Calculated properties

| compound | case | functional | remark | ΔEf (q = -1) from the H-terminated site [eV] |
|---|---|---|---|---|
| an O dangling bond (backed by one Si) near the interface of SiO2 on Si(001) under 1.5% biaxial tension | 5.4 Å into the amorphous SiO2 from interface 1, Fermi level at the VBM of Si, against H2 molecules | r2SCAN | one site in one model; not checked against measurements | 2.52 |